Calculated properties

Within r2SCAN, Fe7OsPt8 [I4/mmm, no. 139] is found to have a density of 15.85 g/cm³, an energy above competing phases of 65 meV/atom, a cohesive energy of 5.64 eV/atom and a states at Fermi level of 0.66 per eV per atom.
Within r2SCAN, CuIrO2 [Cm, no. 8] (ISPIN = 1) is found to have a density of 10.53 g/cm³, a cohesive energy of 4.79 eV/atom and a states at Fermi level of 0.557 per eV per atom.